DFT results

Calculations on Ni_i in rutile tin dioxide (P42/mnm) (defects with charge +2 and 2 unpaired electrons, no phonon scattering by free carriers, mean over crystal directions) with PBEsol (partly with r2SCAN force constants) + T-matrix and Boltzmann transport (remark: the same calculation in r2SCAN missed its lab check on dopants that give free carriers; the defect's scattering is probably a little low; leaves out scattering by the defect's spin or reorientation) yield a threshold defect concentration (lowering the lattice thermal conductivity at 300 K by 10%) of 2.4e+19 cm⁻³ and a threshold defect concentration (lowering the lattice thermal conductivity at 300 K by 50%) of 3.5e+20 cm⁻³. With r2SCAN + T-matrix and Boltzmann transport, we obtain for Co_i in 4H-silicon carbide (4H polytype, charge state +1, spin S = 2/2, scattering by free carriers excluded, orientationally averaged) (remark: this method missed its lab check on dopants that give free carriers; the defect's scattering is probably a little low; leaves out scattering by the defect's spin or reorientation) a threshold defect concentration (lowering the lattice thermal conductivity at 300 K by 10%) of 3.5e+18 cm⁻³ and a threshold defect concentration (lowering the lattice thermal conductivity at 300 K by 50%) of 7.2e+19 cm⁻³. Calculations on Br on Si's site in diamond cubic Si (Fd-3m) (charge +2, 1 unpaired electron, no free-carrier scattering) with PBEsol (partly with r2SCAN force constants) + T-matrix and Boltzmann transport (remark: the same calculation in r2SCAN missed its lab check on dopants that give free carriers; leaves out scattering by the defect's spin or reorientation; from a small supercell, whose images affect the defect strongly) yield a threshold defect concentration (lowering the lattice thermal conductivity at 300 K by 10%) of 2.5e+18 cm⁻³ and a threshold defect concentration (lowering the lattice thermal conductivity at 300 K by 50%) of 5.5e+19 cm⁻³. Calculations on Ti_Al in AlSb (aluminum antimonide) (F-43m) (net charge: -1, unpaired electrons: 2, free-carrier scattering omitted) with r2SCAN + T-matrix and Boltzmann transport (remark: this method missed its lab check on dopants that give free carriers; the defect's scattering is probably a little low; leaves out scattering by the defect's spin or reorientation) yield a threshold defect concentration (lowering the lattice thermal conductivity at 300 K by 10%) of 6.5e+18 cm⁻³ and a threshold defect concentration (lowering the lattice thermal conductivity at 300 K by 50%) of 9.5e+19 cm⁻³. With HSE06 (partly with r2SCAN force constants) + T-matrix and Boltzmann transport, we obtain for Cl_i in wurtzite gallium nitride (P63mc) (q = +1, without phonon-carrier scattering, orientational average) (remark: the same calculation in r2SCAN missed its lab check on dopants that give free carriers; the defect's scattering is probably a little low; rough, as a distortion around the defect is nearly unstable) a threshold defect concentration (lowering the lattice thermal conductivity at 300 K by 10%) of 1.2e+18 cm⁻³ and a threshold defect concentration (lowering the lattice thermal conductivity at 300 K by 50%) of 2.5e+19 cm⁻³. Calculations on Ru_i in wurtzite aluminum nitride (q = +2, without phonon-carrier scattering, orientational average) with PBEsol (partly with r2SCAN force constants) + T-matrix and Boltzmann transport (remark: the same calculation in r2SCAN missed its lab check on dopants that give free carriers; the defect's scattering is probably a little low) yield a threshold defect concentration (lowering the lattice thermal conductivity at 300 K by 10%) of 3.6e+18 cm⁻³ and a threshold defect concentration (lowering the lattice thermal conductivity at 300 K by 50%) of 4.3e+19 cm⁻³. With HSE06 (partly with r2SCAN force constants) + T-matrix and Boltzmann transport, we obtain for Al_Si in β-silicon nitride (charge state 0, 1 unpaired electron, isotropic average) (remark: the same calculation in r2SCAN missed its lab check; leaves out scattering by the defect's spin or reorientation; this method makes the pure crystal's conductivity far too high; a defect's relative effect may be much too large) a threshold defect concentration (lowering the lattice thermal conductivity at 300 K by 10%) of 1.1e+19 cm⁻³ and a threshold defect concentration (lowering the lattice thermal conductivity at 300 K by 50%) of 1.7e+20 cm⁻³. Calculations on Sb_Mg in MgO (magnesium oxide) (Fm-3m) (defect charge -1, carrier-phonon scattering not included) with HSE06 (partly with r2SCAN force constants) + T-matrix and Boltzmann transport (remark: the same calculation in r2SCAN missed its lab check on dopants that give free carriers; the defect's scattering is probably a little low; may not be converged in the phonon mesh) yield a threshold defect concentration (lowering the lattice thermal conductivity at 300 K by 10%) of 4.2e+18 cm⁻³ and a threshold defect concentration (lowering the lattice thermal conductivity at 300 K by 50%) of 6.8e+19 cm⁻³. With HSE06 (partly with r2SCAN force constants) + T-matrix and Boltzmann transport, we obtain for Sc_In in cubic indium oxide (In site with C2 symmetry, charge state +2, free-carrier scattering neglected) (remark: the same calculation in r2SCAN missed its lab check on dopants that give free carriers; the defect's scattering is probably a little low) a threshold defect concentration (lowering the lattice thermal conductivity at 300 K by 10%) of 9e+19 cm⁻³. Calculations on Al_i in c-boron phosphide (defect charge +2, spin moment 1 μ_B, phonon-electron scattering not included) with r2SCAN + T-matrix and Boltzmann transport (remark: this method missed its lab check on dopants that give free carriers; leaves out scattering by the defect's spin or reorientation; the force constants are rough; sensitive to a small gap between the defect's levels) yield a threshold defect concentration (lowering the lattice thermal conductivity at 300 K by 10%) of 5.2e+18 cm⁻³ and a threshold defect concentration (lowering the lattice thermal conductivity at 300 K by 50%) of 8.1e+19 cm⁻³. With HSE06 (partly with r2SCAN force constants) + T-matrix and Boltzmann transport, we obtain for Bi_As in zinc blende indium arsenide (F-43m) (charge state q = 0) (remark: the same calculation in r2SCAN missed its lab check) a threshold defect concentration (lowering the lattice thermal conductivity at 300 K by 10%) of 4.7e+18 cm⁻³ and a threshold defect concentration (lowering the lattice thermal conductivity at 300 K by 50%) of 1.4e+20 cm⁻³. Calculations on Ni_i in wurtzite zinc oxide (defects with charge +2 and 2 unpaired electrons, no phonon scattering by free carriers, mean over crystal directions) with PBEsol (partly with r2SCAN force constants) + T-matrix and Boltzmann transport (remark: the same calculation in r2SCAN missed its lab check on dopants that give free carriers; the defect's scattering is probably a little low; leaves out scattering by the defect's spin or reorientation) yield a threshold defect concentration (lowering the lattice thermal conductivity at 300 K by 10%) of 1.2e+19 cm⁻³ and a threshold defect concentration (lowering the lattice thermal conductivity at 300 K by 50%) of 2e+20 cm⁻³.